{"formula": "Sr2Ag2PBi", "sg": "P3m1", "xc": "r²SCAN", "589 nm reflectivity [%]": 43.65, "refractive index at a wavelength of 589 nm": 4.574, "imaginary part of the refractive index at 589 nm": 1.183, "refractive index at a wavelength of 193 nm": 1.516, "imaginary part of the refractive index at 193 nm": 1.594}